CuInSiS₄ (I4̄) / PET-OMAD-S+D3(BJ) (machine-learned potential) / elastic tensor component C44: 38.20 GPa / Poisson's ratio νH in the Hill approximation: 0.299 / longitudinal acoustic velocity (polycrystalline average): 4.443 km/s / transverse sound velocity vt of the polycrystalline aggregate: 2.377 km/s / Debye temperature from elastic wave velocities: 290.2 K
intermetallic CaYRh₂ (P4/mmm) / PET-OMat-S (machine-learned potential) / elastic tensor component C44: 29.50 GPa / Poisson's ratio νH in the Hill approximation: 0.303 / longitudinal acoustic velocity (polycrystalline average): 4.299 km/s / transverse sound velocity vt of the polycrystalline aggregate: 2.285 km/s / Debye temperature from elastic wave velocities: 278.8 K
MgGeBi₂ (I4̄2d) / PBEsol / elastic tensor component C44: 14.03 GPa / Poisson's ratio νH in the Hill approximation: 0.361 / longitudinal acoustic velocity (polycrystalline average): 2.855 km/s / transverse sound velocity vt of the polycrystalline aggregate: 1.330 km/s / Debye temperature from elastic wave velocities: 137.5 K
ZrVNb₂N₄ (zirconium vanadium niobium nitride) (P3m1) / MACE-MPA-0 (machine-learned potential) / elastic tensor component C44: 136.7 GPa / Poisson's ratio νH in the Hill approximation: 0.274 / longitudinal acoustic velocity (polycrystalline average): 8.181 km/s / transverse sound velocity vt of the polycrystalline aggregate: 4.568 km/s / Debye temperature from elastic wave velocities: 687.6 K
AgCuZnGeSe₄ (I4̄) / PET-OMat-S (machine-learned potential) / elastic tensor component C44: 30.05 GPa / Poisson's ratio νH in the Hill approximation: 0.322 / longitudinal acoustic velocity (polycrystalline average): 3.951 km/s / transverse sound velocity vt of the polycrystalline aggregate: 2.025 km/s / Debye temperature from elastic wave velocities: 233.7 K
CaMgPH (P4/nmm) / PET-OMAD-S (machine-learned potential) / elastic tensor component C44: 32.97 GPa / Poisson's ratio νH in the Hill approximation: 0.233 / longitudinal acoustic velocity (polycrystalline average): 5.983 km/s / transverse sound velocity vt of the polycrystalline aggregate: 3.529 km/s / Debye temperature from elastic wave velocities: 454.9 K
TiMo5Ir2 (P-4m2) / MACE-MPA-0 (machine-learned potential) / elastic tensor component C44: 49.00 GPa / Poisson's ratio νH in the Hill approximation: 0.372 / longitudinal acoustic velocity (polycrystalline average): 5.113 km/s / transverse sound velocity vt of the polycrystalline aggregate: 2.311 km/s / Debye temperature from elastic wave velocities: 313.2 K
CsRbLi₂S₂ (cesium rubidium lithium sulfide) (P4mm) / SevenNet-l3i5 (machine-learned potential) / elastic tensor component C44: 11.85 GPa / Poisson's ratio νH in the Hill approximation: 0.242 / longitudinal acoustic velocity (polycrystalline average): 3.421 km/s / transverse sound velocity vt of the polycrystalline aggregate: 1.996 km/s / Debye temperature from elastic wave velocities: 223.4 K
intermetallic Ba₂Au₃ (R3̄m) / MACE-MPA-0 (machine-learned potential) / elastic tensor component C44: 16.32 GPa / Poisson's ratio νH in the Hill approximation: 0.318 / longitudinal acoustic velocity (polycrystalline average): 2.392 km/s / transverse sound velocity vt of the polycrystalline aggregate: 1.236 km/s / Debye temperature from elastic wave velocities: 127.8 K
Ba₂Ga₃Si (barium gallium silicide) (P6̄m2) / PET-OMAD-S (machine-learned potential) / elastic tensor component C44: 28.94 GPa / Poisson's ratio νH in the Hill approximation: 0.227 / longitudinal acoustic velocity (polycrystalline average): 3.845 km/s / transverse sound velocity vt of the polycrystalline aggregate: 2.285 km/s / Debye temperature from elastic wave velocities: 251.7 K
Ti₆BSb₂ (P6̄2m) / MACE-MPA-0 (machine-learned potential) / elastic tensor component C44: 87.06 GPa / Poisson's ratio νH in the Hill approximation: 0.309 / longitudinal acoustic velocity (polycrystalline average): 6.163 km/s / transverse sound velocity vt of the polycrystalline aggregate: 3.237 km/s / Debye temperature from elastic wave velocities: 422.0 K
TaW3 (P4/nmm) / SevenNet-0 (machine-learned potential) / elastic tensor component C44: 19.14 GPa / Poisson's ratio νH in the Hill approximation: 0.444 / longitudinal acoustic velocity (polycrystalline average): 4.040 km/s / transverse sound velocity vt of the polycrystalline aggregate: 1.278 km/s / Debye temperature from elastic wave velocities: 169.8 K